Computed values

formula & space group & functional & density of states within about 0.2 eV of the Fermi level [states/eV per atom] & spin polarisation near the Fermi level [%] & largest spin moment on one atom [μB] \\
\hline
Mn$_{2}$Co$_{4}$GaSi & R$\bar{3}$m, no. 166 & DFT (PBE) & 0.372 & 95.18 & 2.776 \\